Simulation summary

[SevenNet-l3i5 (machine-learned potential)] CsNaCd2Sb2 (P-3m1): volume = 34 Å³/atom
[TASK] MgLuNS (P4/mmm): hole mass (harmonic mean over directions) = 0.376 m_e
[WC] MgGaBi (F-43m): shear modulus (Hill average) = 7.42 GPa, Young's modulus (Hill average) = 21.04 GPa, elastic constant C11 = 70.90 GPa, elastic constant C12 = 28.26 GPa, elastic constant C44 = 2.97 GPa
[rVV10] 1T-germanium ditelluride (P-3m1): formation energy = 0.0 eV/atom
[PET-OMAD-S (machine-learned potential)] Cu2CdSnSSe3 (Cm): formation energy = -0.4 eV/atom
[PBEsol] BaSrMo2O8 (Pm): lowest optical phonon at the zone centre (negative if imaginary) = 42.95 cm⁻¹
[r²SCAN+D3(BJ)] InSeS (P21/c) (remark: doubtful: it includes the strain energy of another functional's geometry): formation energy = -0.6 eV/atom
[LDA] Ti2V2GeSi (P4mm): density of states within about 0.2 eV of the Fermi level = 0.550 states/eV per atom
[PET-MAD-S 1.6 (machine-learned potential)] Li2CdCl2Br2 (Cmmm): lowest optical phonon at the zone centre (negative if imaginary) = 60.42 cm⁻¹
[HISS+SOC] GaAl3AsSb3 (P3m1): theoretical smallest direct gap = 0.259 eV
[r2SCAN] Co3NiGeSi3 (R3): density of states within about 0.2 eV of the Fermi level = 0.383 states/eV per atom
[rVV10] SnGeS2 (Pm): formation energy = -0.5 eV/atom
[mTASK] calcium pyroantimonate (P-1): theoretical band gap = 4.2 eV [expt.: Ca2Sb2O7 (weberite, Imma): band gap 3.9 eV]
[LDA] Na2SrAsF (P4/mmm): elastic constant C13 = 14.65 GPa, elastic constant C33 = 99.06 GPa, elastic constant C44 = 24.68 GPa, Poisson's ratio (Hill average) = 0.204, longitudinal speed of sound in a polycrystal = 4.905 km/s, transverse speed of sound in a polycrystal = 2.990 km/s
[PBEsol] MoWGe2Si2 (Cmmm): lowest optical phonon at the zone centre (negative if imaginary) = 157.8 cm⁻¹, electron-phonon coupling constant λ = 0.111, electrons' mean free path at 300 K = 27.62 nm
[r2SCAN] GaAl3N2P2 (P3m1) (remark: without LO-TO splitting): highest zone-center phonon = 713 cm-1
[r2SCAN] HfTiPd2W2 (Imm2): density of states within about 0.2 eV of the Fermi level = 0.945 states/eV per atom
[WC] Mg2BeSTe2 (Imm2): theoretical smallest direct gap = 1.627 eV
[r²SCAN+rVV10] VCr3B2 (Fmm2), uniaxial strain ∥ [001]: +1.6%: density of states within about 0.2 eV of the Fermi level = 0.740 states/eV per atom, energy relative to the unstrained cell = 3.196 meV/atom, uniaxial stress, positive in tension = 6.868 GPa
[PBEsol] Sc3Sb2Te (P-3m1): formation energy = -1.1 eV/atom
[PET-OMat-S (machine-learned potential)] MgHg2SSe2 (P3m1) (remark: without LO-TO splitting): highest zone-center phonon = 218 cm-1
[MACE-MPA-0 (machine-learned potential)] Co2MnNiB2 (Fmm2): bulk modulus = 195 GPa
[HSE06] Li2RaPbSe4 (I-42m): electron effective mass = 0.43 m_e
[r2SCAN] BaMgC2O6 (R-3): electron effective mass = 0.94 m_e
[SCAN0] NaInGeO4 (I-4): theoretical band gap = 5.1 eV
[r²SCAN+rVV10] 1T-palladium diselenide (P-3m1): lattice constant a = 3.748 Å, lattice constant c = 4.902 Å, density = 7.363 g/cm³, mean distance to the nearest neighbour = 2.523 Å, mean distance from Pd to its 6 nearest neighbours = 2.523 Å [expt.: PdSe2 (distorted pyrite-type orthorhombic, Pbca): density 6.77 g/cm³]
[r²SCAN+SOC] In2AlNP2 (I-4m2): volume = 20 Å³/atom
[HISS] gadolinium scandate (Pnma): magnetic moment = 1.4 μB/atom
[vdW-DF-cx] NbZrTa2Si2 (Fmm2) (remark: doubtful: it includes the strain energy of another functional's geometry): formation energy = -0.6 eV/atom
[revTPSS] La4NiPt3Bi4 (P-43m) (remark: doubtful: it includes the strain energy of another functional's geometry): energy of mixing from LaNiBi and LaPtBi in the F-43m structure = 7.977 meV/atom
[r2SCAN] In3GaP3As (Pm), at 2 GPa (remark: without LO-TO splitting): highest zone-center phonon = 360 cm-1
[ωB97X] CsPSSe2 (Immm), +1.6% uniaxial strain along [100], other dimensions held: theoretical smallest direct gap = 7.014 eV, uniaxial stress, positive in tension = 0.465 GPa